[PET-OMAD-S (machine-learned potential)] MgZnSe2 in R3m: G_Hill = 18.90 GPa, Hill-averaged Young's modulus = 50.63 GPa, single-crystal elastic constant C11 = 82.52 GPa, single-crystal elastic constant C12 = 39.12 GPa, single-crystal elastic constant C13 = 34.52 GPa, single-crystal elastic constant C33 = 92.44 GPa
[PET-OMat-S+D3(BJ) (machine-learned potential)] ordered W0.5Mo0.5SeTe in Pm, #6: G_Hill = 30.04 GPa, Hill-averaged Young's modulus = 75.11 GPa, isotropic Poisson ratio (VRH) = 0.250
[PET-MAD-S 1.6 (machine-learned potential)] GaMg2AgSe2S2 in Pmn21, #31: G_Hill = 18.45 GPa, Hill-averaged Young's modulus = 49.74 GPa, largest normal-mode wavenumber at the simulation cell's Brillouin-zone center = 351.9 cm⁻¹, energy relative to the composition-weighted average of AgMg2GaS4 and AgMg2GaSe4 in their Pmn21 forms = -0.804 meV atom⁻¹, isotropic Poisson ratio (VRH) = 0.348, longitudinal sound velocity vl (polycrystalline) = 4.503 km/s
[MACE-MPA-0 (machine-learned potential)] Hf3Sn3O2 in P-62m: G_Hill = 47.72 GPa, Hill-averaged Young's modulus = 125.0 GPa, largest normal-mode wavenumber at the simulation cell's Brillouin-zone center = 531.9 cm⁻¹, isotropic Poisson ratio (VRH) = 0.310, longitudinal sound velocity vl (polycrystalline) = 4.256 km/s, transverse acoustic velocity vT in polycrystalline form = 2.234 km/s
[GFN1-xTB (tight binding)] ordered GaSb0.25As0.5P0.25 in P-42m, #111: G_Hill = 29.22 GPa, Hill-averaged Young's modulus = 75.30 GPa, largest normal-mode wavenumber at the simulation cell's Brillouin-zone center = 281.2 cm⁻¹, isotropic Poisson ratio (VRH) = 0.288, empirically estimated Vickers hardness = 4.413 GPa, longitudinal sound velocity vl (polycrystalline) = 4.494 km/s
[PET-OMat-S (machine-learned potential)] Nb3TiC2N2 in P-6m2, #187: G_Hill = 115.5 GPa, Hill-averaged Young's modulus = 303.5 GPa, single-crystal elastic constant C11 = 486.1 GPa, single-crystal elastic constant C12 = 167.9 GPa, single-crystal elastic constant C13 = 156.0 GPa, single-crystal elastic constant C33 = 508.4 GPa
[PET-MAD-S 1.6 (machine-learned potential)] Nb2Ta5C7 in C2/m, #12: G_Hill = 138.0 GPa, Hill-averaged Young's modulus = 349.4 GPa, isotropic Poisson ratio (VRH) = 0.266
[PET-OMat-S (machine-learned potential)] ordered Mg3Sb0.5P0.5As in Fmm2, #42: G_Hill = 26.12 GPa, Hill-averaged Young's modulus = 65.22 GPa, largest normal-mode wavenumber at the simulation cell's Brillouin-zone center = 336.4 cm⁻¹, energy relative to the composition-weighted average of Mg3PAs and Mg3SbAs in their Pm forms = -3.466 meV atom⁻¹, isotropic Poisson ratio (VRH) = 0.248, longitudinal sound velocity vl (polycrystalline) = 5.111 km/s
[SevenNet-0 (machine-learned potential)] Ca4OF6 in P42/nmc, #137: G_Hill = 35.74 GPa, Hill-averaged Young's modulus = 92.44 GPa, single-crystal elastic constant C11 = 118.2 GPa, single-crystal elastic constant C12 = 53.47 GPa, single-crystal elastic constant C13 = 49.38 GPa, single-crystal elastic constant C33 = 129.5 GPa
[PET-MAD-S 1.6 (machine-learned potential)] Ga5AlSb6 in Cm: G_Hill = 27.64 GPa, Hill-averaged Young's modulus = 69.84 GPa
[MACE-MPA-0+D3(BJ) (machine-learned potential)] ordered Mg0.4Zn0.6O in R3m, #160: G_Hill = 42.94 GPa, Hill-averaged Young's modulus = 116.3 GPa, single-crystal elastic constant C11 = 211.1 GPa, single-crystal elastic constant C12 = 102.5 GPa, single-crystal elastic constant C13 = 85.69 GPa, single-crystal elastic constant C33 = 226.5 GPa
[PET-OMAD-S (machine-learned potential)] Ge2CSi7 in Cm: G_Hill = 57.65 GPa, Hill-averaged Young's modulus = 144.0 GPa, largest normal-mode wavenumber at the simulation cell's Brillouin-zone center = 718.1 cm⁻¹, energy relative to the composition-weighted average of Ge3Si7 and C3Si7 in their Imm2 forms = 76.74 meV atom⁻¹, isotropic Poisson ratio (VRH) = 0.249, empirically estimated Vickers hardness = 8.704 GPa